[LDA] monoclinic germanium monoarsenide, ultrathin sheet, layer count 2 (remark: doubtful): cleaving energy = 0.45 J m⁻²
[PBE+D3(BJ)] tetragonal SnCuO2 [P4mm], ultrathin sheet, layer count 2 (remark: doubtful): cleaving energy = 0.45 J m⁻²
[r2SCAN+D3(BJ)] orthorhombic ordered W0.5Mo0.5Se2 [Pmma], ultrathin sheet, 1-layer-thick film: cleaving energy = 0.45 J m⁻²
[PET-MAD-S 1.6+D3(BJ) (machine-learned potential)] PbZnSeTe [R3m], sheet, 2 layers: cleaving energy = 0.28 J m⁻²
[MACE-MPA-0+D3(BJ) (machine-learned potential)] monoclinic ordered BiBr1.5I1.5 [Cm], ultrathin sheet, layer count 2: cleaving energy = 0.16 J m⁻²
[PBE+D3(BJ)] monoclinic ordered Mo0.5W0.5S2 [C2/m], ultrathin sheet, 1-layer-thick film: cleaving energy = 0.54 J m⁻²
[PBE+D3(BJ)] SnGeSe4 [P2/m], sheet, 1 layer: cleaving energy = 0.38 J m⁻²
[PET-OMat-S+D3(BJ) (machine-learned potential)] monoclinic ordered ZrSe1.5S0.5 [Cm], ultrathin sheet, layer count 2: cleaving energy = 0.45 J m⁻²
[PBE+D3(BJ)] monoclinic NbSnS2Se2 [Cm], ultrathin sheet, 1-layer-thick film: cleaving energy = 0.43 J m⁻²
[rev-vdW-DF2] CdMnCl4 [C2/m], sheet, 2 layers: cleaving energy = 0.21 J m⁻²
[PBE+D3(BJ)] monoclinic Sn3S2Se4 [C2/m], ultrathin sheet, 1-layer-thick film: cleaving energy = 0.34 J m⁻²
[SevenNet-0+D3(BJ) (machine-learned potential)] rhombohedral moly disulfide, ultrathin sheet, layer count 4: cleaving energy = 0.51 J m⁻²